| Formula | System | Theory | Remark | Result |
|---|---|---|---|---|
| non-polar orthorhombic (Pbcn) HfO2 with Sc on 9.38% of the cation sites and P on 9.38% of the cation sites | stress-free, one quasi-random Hf26Sc3P3O64 cell | r2SCAN+rVV10 | not checked against measurements | short lattice constant of the pseudocubic cell 4.857 angstrom; bpc (apc ≤ bpc ≤ cpc) 5.093 angstrom; longest pseudocubic axis 5.554 angstrom |
| Ru(CH3C(CH2)CH3)Cl3* → RuCl3* + CH3C(CH2)CH3* on the Al/Ru-terminated RuAl(110) surface | - | rev-vdW-DF2 | this method missed its lab check; the barrier may be far too high, as the path may not begin at the reactant's lowest pose | activation energy (Ea) relative to the adsorbed reactant state 0.44 eV |
| gallium(III) antimonide | Se substitutional on Sb, chemical potentials referenced to the elemental phases | r2SCAN+rVV10 with HSE06 band edges | an unsure finite-size correction; not checked against measurements | energy of defect formation with the Fermi level at the gap centre -0.11 eV; stable charge state q at midgap EF 1 e |
| bare Pd(111) | ordered monolayer of the thiol C6H6S (R-SH → RS* + ½ H2, R = phenyl) | optB88-vdW on rev-vdW-DF2 geometries | not checked against measurements; r2SCAN+rVV10's magnetism here may be an artefact; a small difference, which magnifies errors | differential reaction energy per molecule from 3.81 to 4.36 molecules/nm² (negative = favorable) -0.8 eV; differential reaction energy per molecule from 4.36 to 5.09 molecules/nm² (negative = favorable) -0.8 eV |